With r2SCAN meta-GGA, we obtain for Rb6Cu3MnTa2Se4S8 (Fddd, no. 70) (remark: the magnetic order is undecided) a largest atomic moment of 2.45 μB. With r²SCAN+U, we obtain for nickel metavanadate (Pbam, no. 55) (remark: the magnetic order is undecided) a largest atomic moment of 1.68 μB, a magnetisation of 0.21 T and a lead of parallel spins over the best other order of 0.0 meV per magnetic atom. With r2SCAN meta-GGA, we obtain for Li5CoN3 (Imm2, no. 44) a largest atomic moment of 2.51 μB, a magnetisation of 0.00 T and a lead of parallel spins over the best other order of -265 meV per magnetic atom. Calculations on LuWO4 (P2/c) with r²SCAN+U yield a largest atomic moment of 0.40 μB, a magnetisation of 0.00 T and a lead of parallel spins over the best other order of -2 meV per magnetic atom. With r2SCAN meta-GGA, we obtain for CaFe4Pt2 (P42/mnm, no. 136) a largest atomic moment of 3.10 μB, a magnetisation of 1.29 T, a size of the spin polarisation at Fermi level of 54 % and a lead of parallel spins over the best other order of 71 meV per magnetic atom. With r2SCAN meta-GGA, we obtain for CsTi3O6 (C2/m, no. 12) (remark: the magnetic order is undecided) a largest atomic moment of 0.27 μB, a magnetisation of 0.08 T, a size of the spin polarisation at Fermi level of 100 % and a lead of parallel spins over the best other order of 0.0 meV per magnetic atom. Calculations on LaCeO2 (R-3m) with r2SCAN meta-GGA yield a largest atomic moment of 0.79 μB, a magnetisation of 0.00 T, a size of the spin polarisation at Fermi level of 0.00 % and a lead of parallel spins over the best other order of -16 meV per magnetic atom. Calculations on Sc3Mn18Sn19 (C2/m, no. 12) with r2SCAN meta-GGA yield a largest atomic moment of 3.71 μB, a magnetisation of 0.00 T, a size of the spin polarisation at Fermi level of 0.00 % and a lead of parallel spins over the best other order of -24 meV per magnetic atom. With r²SCAN+D4, we obtain for AgHf2Te2 (I4/mmm, no. 139) (remark: the magnetic order is undecided) a largest atomic moment of 0.25 μB, a magnetisation of 0.00 T, a size of the spin polarisation at Fermi level of 0.00 % and a lead of parallel spins over the best other order of -3.3 meV per magnetic atom. With r2SCAN meta-GGA, we obtain for Hf4Fe4Sn3Sb (P-43m, no. 215) a largest atomic moment of 1.96 μB, a magnetisation of 0.34 T, a size of the spin polarisation at Fermi level of 68 % and a lead of parallel spins over the best other order of 26.8 meV per magnetic atom. Calculations on CaAg3Zn2V2O12 (Pn-3, no. 201) with r2SCAN meta-GGA (remark: the magnetic order is undecided) yield a largest atomic moment of 0.13 μB, a magnetisation of 0.05 T and a size of the spin polarisation at Fermi level of 93 %. With r²SCAN+U, we obtain for barium nickel pyrophosphate (P21/c, no. 14) (remark: the magnetic order is undecided) a largest atomic moment of 1.72 μB, a magnetisation of 0.00 T and a lead of parallel spins over the best other order of -1 meV per magnetic atom.